When P substituting for S (site 2 of 3) in TaSnS3Se (P3m1) (1 in 12) is calculated with r²SCAN+D3(BJ), the lattice constant a is 3.551 Å, the lattice constant c is 11.85 Å, the mean distance from the doped site to its 3 nearest neighbours is 2.530 Å and the change in volume per atom is -1.026 %.

When GaPt₆Hf (P4/mmm) is calculated with DFT (r2SCAN), the lattice constant a is 3.971 Å and the lattice constant c is 7.877 Å.

When a Cd atom occupying a Mo lattice site (Cd_Mo) in MoP (P3m1) (substituted fraction x = 1/18) is calculated with DFT (r2SCAN), the lattice constant a is 3.262 Å, the lattice constant c is 3.189 Å, the mean distance from the doped site to its 6 nearest neighbours is 2.591 Å and the change in volume per atom is 1.888 %.

We ran r²SCAN+rVV10 on a Fe atom occupying a Nb lattice site (Fe_Nb) in 2H-NbSe₂ (substituted fraction x = 1/8) (remark: doubtful: the cells may be in different spin or electronic states, so their differences needn't come from the stated change) and found that its lattice constant a is 3.447 Å and its change in volume per atom is -1.375 %.

We ran DFT (r2SCAN) on an O atom occupying a F lattice site (O_F) in RhBaF₆ (R3̄m) (5.56% O-doped) and found that its lattice constant a is 7.486 Å, its lattice constant c is 7.221 Å, its mean distance from the doped site to its nearest neighbour is 1.736 Å and its change in volume per atom is 0.652 %.

We ran hybrid DFT (HSE06) on a Sn atom occupying a Pb lattice site (Sn_Pb) in PbCuYS₃ (Pnma) (substituted fraction x = 1/8) and found that its lattice constant a is 10.27 Å, its lattice constant b is 3.929 Å, its lattice constant c is 12.96 Å, its mean distance from the doped site to its 7 nearest neighbours is 3.059 Å and its change in volume per atom is -0.097 %.

When LiNbO3 (Pm) is calculated with DFT (r2SCAN), the lattice constant a is 3.898 Å, the lattice constant b is 3.898 Å and the lattice constant c is 4.121 Å.

When SnFe₂Zr (Fm3̄m) is calculated with hybrid DFT (HSE06), the lattice constant a is 6.173 Å, the density is 9.082 g/cm³, the mean distance to the nearest neighbour is 2.673 Å and the mean distance from Zr to its 8 nearest neighbours is 2.673 Å.